Simulation summary

| formula | space group | case | method | remark | result |
|---|---|---|---|---|---|
| Al₃Cu₂Ir₂Ru₃ | #2 | point defect V(Ru)[0] (14-fold site), supercell size: 30 atoms, reference: pure elements | DFT (PBEsol) | - | formation energy 1.07 eV |
| SrH₂PbO₂Br₂ (010) surface | #8 | 10.1 Å slab | DFT-LDA | - | calculated smallest direct gap 3.057 eV |
| WMoPd4 | P4/mmm | (101) surface, 10.6 Å film | r2SCAN+SOC | - | surface energy 2.19 J/m2 |
| Ta4Pd | Fmmm | - | PBEsol+DMFT | - | largest lasting moment of a d shell in the paramagnet 0.015 μB; largest instantaneous moment of a d shell 0.795 μB; mass enhancement of the quasiparticles 1.003 |
| Pt₂TiZrSi₂ | #26 | point defect Zn(Pt) (next to 2 Pt, 4 Si, 4 Ti and 2 Zr), 1 of 8 replaced | DFT-LDA | - | density of states within about 0.4 eV of the Fermi level 0.463 states/eV per atom |
| ZnCoY₂ | #225 | point defect Co(Zn)[0], 32 atoms per supercell | r2SCAN meta-GGA | - | density of states within about 0.4 eV of the Fermi level 0.618 states/eV per atom; spin polarisation near the Fermi level 2.88 %; net spin moment of the cell 5.595 μB; largest spin moment on one atom 1.549 μB |
| Zn₂Ni₅As (100) surface | #139 | 5.4 Å slab | r2SCAN+rVV10 | - | calculated band gap 0.00 eV |
| CaNi2SiAs | I4mm | - | PBEsol+DMFT | - | largest lasting moment of a d shell in the paramagnet 0.071 μB; largest instantaneous moment of a d shell 0.965 μB; mass enhancement of the quasiparticles 1.233 |
| Sn₄AuIr | #123 | - | HSE06 hybrid DFT | doubtful: it includes the strain energy of another functional's geometry | formation energy -0.22 eV/atom |
| Al₁₂Ga₃Zn | #123 | point defect V(Al)[0] (site 2 of 5), 32 atoms per supercell | r2SCAN meta-GGA | - | density of states within about 0.4 eV of the Fermi level 0.379 states/eV per atom |
| Zn7S4Te3 | R3m | neutral Cu interstitial, 42-atom cell, from the pure elements | r2SCAN+rVV10 | - | formation energy 2.48 eV |
| L21 AlFe₂Mn | - | point defect Pt(Al), doped with 12.5% platinum | PBEsol+DMFT | not the ground state | largest lasting moment of a d shell in the paramagnet 2.431 μB; largest instantaneous moment of a d shell 2.865 μB |
| Sn₃S₄Se₂ | #156 | point defect Cl(Se) (site 1 of 2), 1 of 14 replaced | r2SCAN+D3(BJ)-ATM | doubtful | substitution energy -0.77 eV |
| PdMoTi₂ (110) surface | #225 | 8.8 Å slab | EV93 | - | density of states within about 0.2 eV of the Fermi level 0.812 states/eV per atom |
| GaNiRuMn (110) surface | #216 | 4.1 Å slab | PBEsol+DMFT | - | largest lasting moment of a d shell in the paramagnet 3.774 μB; largest instantaneous moment of a d shell 3.897 μB |
| MnNaRb₂F₆ | - | slab cut parallel to the (100) plane, t ≈ 12 Å, outermost F atoms replaced with H | DFT (PBEsol) | - | magnetic moment 0.40 μB/atom |